Simulation summary

Task: estimate the DFT-r2SCAN result for orthorhombic AgCl4Li3 (Pmn2_1).
Answer: distance to the next valence band 0.00 eV